DFT results

## La2Rh4InSb3 (space group P-4m2)
DFT-r2SCAN results
shear modulus μ: 36.3 GPa
elastic modulus: 99.1 GPa
Poisson's ratio: 0.36
D_calc: 8.95 g/cm^3
bulk modulus: 120 GPa
A_U: 0.30

## AsCoTe (space group Pmn21, #31)
DFT-r2SCAN results
optical reflectivity R at 450 nm: 54 %
optical reflectivity R at 550 nm: 53 %
optical reflectivity R at 633 nm: 52 %
optical reflectivity R at 650 nm: 52 %

## Cr2HfSe6Tl3 (space group C2/m, #12)
DFT-r2SCAN results
heat of formation: -0.9 eV/atom

## kozyrevskite (As2Cu4O9)
DFT-r2SCAN results
electron effective mass m*: 8.80 m0

## AsCdSbSn (space group R3m, #160)
r2SCAN+rVV10 results
K_0: 47 GPa

## Nb6Mo3Ru (space group P21/m)
DFT-r2SCAN results
electronic density of states at the Fermi level N(E_F): 0.58 per eV per atom

## IrO4Rh (space group Cmmm, #65)
DFT-r2SCAN results
unsigned on-site spin magnetic moment (Ir, w/ SOC): 0.13 μB

## O2SmTbTe (space group I4mm, #107)
DFT-r2SCAN results
in-plane electron effective mass m*_ab: 1.6 m0

## Ag4LaSc5 (space group P4/mmm, #123)
DFT-r2SCAN results
mean La Bader volume: 35.9 Å3
mean Sc Bader volume: 14.1 Å3
mean Ag Bader volume: 28.8 Å3

## Ag6CaF8 (space group R-3, #148)
DFT-r2SCAN results
formation energy relative to the convex hull: 63 meV/atom
E_coh: 3.47 eV/atom
D_calc: 6.38 g/cm^3

## Hg2K3O6Sb (space group C2/m, #12)
r2SCAN shifted to the HSE06 gap results
principal refractive index at 589 nm (axis inclined 31° to c): 1.90
index of refraction for b-polarized light (589 nm): 1.97
refractive index at 589 nm in a direction 19° from the a axis: 2.16

## CeRbSe2 (space group P63/mmc, #194)
DFT-HSE06 results
theoretical smallest direct band-gap energy E_g,dir: 3.08 eV

## Ru-1212 (Cu2EuO8RuSr2) (space group P4/mmm, #123), ruthenium-99 Mössbauer spectra
DFT-r2SCAN results
isomeric shift of ruthenium referred to Ru metal: 0.02 mm/s
Ru Mössbauer quadrupole coupling constant e²qQ: -1.02 mm/s
zz component of the Ru electric-field-gradient tensor in its principal axis system: -13.2 ×10²¹ V/m²
EFG asymmetry parameter η at the Ru site: 0.00

## BaLaI4 (space group C2/c)
r2SCAN+rVV10 results
CIE L*: 42
a* value: 3
b*: 0.00
C*_ab: 3

## C3Ga2V5 (space group R-3m, #166)
DFT-r2SCAN results
shear modulus μ: 143 GPa
elastic modulus: 348 GPa
Poisson's ratio: 0.22
D_calc: 6.38 g/cm^3
bulk modulus: 204 GPa
A_U: 0.11

## CHfInNb (space group P-3m1, #164)
DFT-r2SCAN results
heat of formation: -0.7 eV/atom